{"compound": "Ga₄N₃P", "system": "(112̄0) surface slab, slab thickness of about 8 Å, surface indexed in the ordered cell", "method": "DFT-PBEsol", "electron affinity [eV]": 4.42}
{"compound": "MgCdZn2Se4", "space_group": "Cm", "system": "(010) surface, 8.2 Å film", "method": "HISS", "electron affinity [eV]": 3.53}